First-principles data

[HSE06] BaCoF6 in R-3m, (11-20) surface, 3.6 Å film: largest atomic spin magnetic moment = 3.603 μ_B
[PET-MAD-S 1.6 (machine-learned potential)] Au1 Ga2 La1 in R-3m, #166, neutral La vacancy, relative to the pure elements, supercell of 32 atoms: energy of formation = 3.68 eV
[r2SCAN] In1 Pd2 Sb1(100) in P2_1/c, #14, 7.9 Å thick layer: surface energy per unit area = 1.14 J/m^2
[HSE06] C1 Si8 Sn1(010) in Cm, #8, 3.7 Å thick layer: calculated energy gap = 1.26 eV